Calculations on Mg3SbAs (Pnma) with r2SCAN+rVV10 yield a calculated minimum direct band gap of 0.64 eV.
With r2SCAN, we obtain for AsNaO5Tc (C2/c) a ΔH_f of -1.67 eV/atom.